## SiH2CH3 adsorbed on the silicon-terminated (112) face of tetragonal WSi2 already carrying 14.5 silicon adatoms per square nanometer, 1.24 nm² cell
rev-vdW-DF2 results
remark: the search may have missed a lower arrangement of the layer
shortest adsorbate-surface Si-Si bond length: 2.36 Å
d_C–H of the adsorbed species: 1.10 Å
d_C–Si of the adsorbed species: 1.88 Å
d_Si–H of the adsorbed species: 1.50 Å